Ru$_6$ZnSi$_5$ [C2/m], neutral zinc on the ruthenium site (ZnRu) (next to 6 Ru, 6 Si and 2 Zn), 24-atom cell, from the pure elements
functional: hybrid DFT (HSE06)
remark: doubtful: it includes the strain energy of another functional's geometry
ΔE$_f$: 2.67 eV

InSn$_5$, thin (010)-oriented layer, about 14 Å thick ({110} on the underlying tetragonal axes)
functional: MVS
mean density of states in a window of roughly ±0.2 eV centred on E$_F$: 0.486 states/eV per atom

α′-Ag$_3$In [Pm$\bar{3}$m], copper-for-indium substitution (CuIn), 1 in 8
functional: hybrid DFT (HSE06)
remark: doubtful
substitution energy E$_{sub}$: 0.32 eV

La$_2$BiTe(11$\bar{2}$0) surface [R$\bar{3}$m], 4.6 Å film
functional: DFT (r2SCAN)
E$_{surf}$: 0.79 J/m²